compound & symmetry & system & theory & remark & result & observed \\
\hline
Cu$_{3}$Sb$_{2}$ & Pn-3m & - & PBE & - & mean density of states in a window of roughly ±0.2 eV centred on E$_{F}$ 0.584 states/eV per atom & - \\
Mn3Ni4Ge4 & Immm & - & PBE & - & mean atomic volume 14 Å^3/atom & - \\
VNbO$_{4}$ & Pmmm & +1.5% biaxial strain in the (001) plane & PBE & - & mean atomic volume 11 Å^3/atom & - \\
HfPtSe$_{4}$ & C2/m & +2% biaxial strain in the (100) plane & LDA & - & mean atomic volume 22 Å^3/atom & - \\
TaFeGe & P-62m & - & PBEsol & - & calculated band gap 0.0 eV & - \\
RuCo2NiSi8 & R3m & at 5 GPa & r2SCAN & - & lattice constant a 3.744 Å; unit-cell edge length c 38.06 Å; density ρ 5.416 g/cm3; mean nearest-neighbor separation 2.276 Å; minimum first-shell distance around Ru 2.370 Å; distance from Ru to its farthest first-shell neighbor 2.534 Å & - \\
CrSb & P6$_{3}$/mmc & on the lattice of CrAs & PBE & - & mean density of states in a window of roughly ±0.2 eV centred on E$_{F}$ 0.641 states/eV per atom; spin polarization around the Fermi energy 5.45 %; largest single-site spin moment (m$_{max}$) 1.897 Bohr magnetons & unstrained CrSb (B8_1 (NiAs type), P63/mmc): ordered moment = 2.7 μB (for Cr, given as 2S, below Neel point, neutron diffraction) \\
ordered W$_{0.5}$Mo$_{0.5}$O$_{3}$ & Pmma & Pmma order with 67% unlike pairs & SCAN & doubtful: it includes the strain energy of another functional's geometry & E$_{form}$ -2.2 eV per atom & - \\
Ta$_{2}$Ni & I4/mcm & on the lattice of Zr2Ni & PBEsol & - & mean nearest-neighbor separation 2.681 Å; avg. NN distance at the Ta site (15 neighbors) 3.118 Å & - \\
Hf$_{3}$AuZn$_{2}$ & P-3m1 & - & PBEsol & - & mean atomic volume 18 Å^3/atom & - \\
TaNbS2Se2 & - & sheet & r2SCAN & - & mean density of states in a window of roughly ±0.2 eV centred on E$_{F}$ 0.633 states/eV per atom & - \\
Mg$_{3}$Zn$_{3}$Al$_{4}$N$_{8}$ & C2 & -3% uniaxial strain along [010] & PBEsol & - & effective mass of electrons 0.23 mₑ & - \\